Computed values

Within r2SCAN with HSE06 band edges, Al on Mg's site in Mg2GeO4 (Fd-3m) (remark: further charges may be stable) is found to have a number of unpaired electrons in the +1 charge state of 0.00 and a number of unpaired electrons in the 0 charge state of 1.

Within HSE06, a nitrogen dopant on an oxygen site in Ba2BiSbO6 (R-3) is found to have a charge-state transition level (+3/+2) referenced to the VBM of 0.03 eV, a charge-state transition level (+3/+2) under the CBM of 2.84 eV, a charge-state transition level (0/-1) referenced to the VBM of 0.58 eV and a charge-state transition level (0/-1) under the CBM of 2.29 eV.